When orthorhombic CoPd5Si3 (Amm2, No. 38) is calculated with DFT-r2SCAN, the formation energy from the elements is -0.54 eV/atom. When monoclinic LaMg2AsS5 (P2_1, No. 4) is calculated with r2SCAN+rVV10, the net spin moment is 0.00 μB/atom. We ran r2SCAN+rVV10 on GaNbWS5 (P3) and found that its formation energy from the elements is -0.94 eV/atom. When monoclinic AlCO2N (C2/c, No. 15) is calculated with DFT-HSE06, the computed smallest direct gap is 3.24 eV. When orthorhombic Sc4As3 (Pnma, No. 62) is calculated with r2SCAN+rVV10, the computed VBM–CBM gap is 0.00 eV. We ran DFT-HSE06 on tetragonal BaAgO2 (P4/mmm, No. 123) and found that its crystal density is 6.88 g/cc and its ΔE vs. competing phases is 75 meV atom⁻¹. We ran DFT-r2SCAN on the (131) surface of Mn5GaN2 (Cmcm) and found that its surface energy γ is 1.25 J/m2. We ran DFT-PBEsol on monoclinic MoCo (10-2) (P2_1/m, No. 11) and found that its surface energy γ is 2.97 J/m2. We ran DFT-r2SCAN on rhombohedral La3Ru7 (R-3m, No. 166) and found that its formation energy from the elements is -0.05 eV/atom. We ran DFT-r2SCAN on tetragonal Np3Si (I4/mmm, No. 139) and found that its formation energy from the elements is -0.25 eV/atom. We ran r2SCAN+rVV10 on LaTe2 (P4/nmm) (no spin) and found that its formation energy from the elements is -1.64 eV/atom. We ran a test of r2SCAN+U's magnetic order (no splitting calculated) on orthorhombic Ni2O3 (Fddd, No. 70) (remark: not an altermagnet) and found that its HSE06 mean altermagnetic band splitting is 0.000 eV. We ran DFT-r2SCAN on monoclinic Ba8In6O17 (C2/m, No. 12) and found that its formation energy from the elements is -2.31 eV/atom. When Cu10W8O29 (C2/m) is calculated with DFT-HSE06, the volume per atom is 13.6 Å3/atom. When tetragonal WFe3C (P4/mmm, No. 123) is calculated with DFT-r2SCAN, the bulk elastic modulus is 235 GPa. When tetragonal Sc5Ir2Bi (I4/mcm, No. 140) is calculated with DFT-r2SCAN, the bulk elastic modulus is 64 GPa. When orthorhombic Na4AlNH4 (Cmc2_1, No. 36) is calculated with r2SCAN+rVV10, the crystal density is 1.74 g/cc and the cohesive energy is 2.75 eV/atom. We ran r2SCAN+U on Fe17Ti6O32 (P1) and found that its net spin moment is 0.00 μB/atom. When monoclinic AuHfTiO5 (P2/m, No. 10) is calculated with r2SCAN+U, the net spin moment is 0.00 μB/atom. When rhombohedral FeVO3 (R-3, No. 148) (start: HSE06) is calculated with G0W0 from HSE06, the G0W0 quasiparticle band gap with an HSE06 starting point is 1.64 eV, the minimum direct quasiparticle gap within a single spin channel (G_0W_0, HSE06 starting point) is 1.81 eV, the spin splitting of the conduction band edge (HSE06+G0W0) is 1.91 eV and the valence band edge spin splitting (HSE06+G0W0) is 2.01 eV. When rhombohedral La3O4 (R-3m, No. 166) is calculated with DFT-r2SCAN, the crystal density is 6.76 g/cc, the ΔE vs. competing phases is 80 meV atom⁻¹, the cohesive energy is 6.74 eV/atom and the electronic DOS g(E_F) is 0.33 per eV per atom. When monoclinic Sr2RuO5 (C2/m, No. 12) is calculated with DFT-r2SCAN, the largest atomic magnetic moment is 0.95 Bohr magnetons, the volume magnetization μ_0M is 0.00 T, the magnitude of the spin polarization at the Fermi level is 0.00 % and the energetic preference for ferromagnetism over the lowest-lying alternative ordering is -27 meV per magnetic atom. We ran G0W0 from HSE06 with spin-orbit coupling on rhombohedral Sb2Po2S (R-3m, No. 166) (start: HSE06) and found that its class margin from G₀W₀ quasiparticle energies is 0.57 eV and its E_inv (G0W0, negative for inverted bands) is -0.78 eV. We ran DFT-r2SCAN on Heusler Rh2MnGe (211) (Fm-3m, No. 225) and found that its work function φ is 4.22 eV. We ran DFT-r2SCAN on tetragonal Cr7MnSi16 (101) (P4/mmm, No. 123) and found that its surface energy γ is 2.24 J/m2. When NaZnAl2N3 (Pnnm) is calculated with DFT-r2SCAN, the volume per atom is 11.6 Å3/atom. We ran r2SCAN+U+rVV10 on AgFeO(SeO3) (P212121) and found that its net spin moment is 0.00 μB/atom. When LaCu3O6 (R3m) is calculated with DFT-r2SCAN, the net spin moment is 0.00 μB/atom. When monoclinic YRuVO6 (C2, No. 5) is calculated with DFT-r2SCAN, the net spin moment is 0.00 μB/atom. We ran DFT-r2SCAN on orthorhombic TiGe2N4 (Imma, No. 74) and found that its net spin moment is 0.00 μB/atom. When orthorhombic Cu2SiS3 (Cmc2_1, No. 36) is calculated with DFT-r2SCAN, the shear modulus of elasticity is 40 GPa and the modulus of elasticity is 104 GPa. We ran DFT-r2SCAN on monoclinic BaMgTe3 (P2_1/c, No. 14) and found that its net spin moment is 0.00 μB/atom.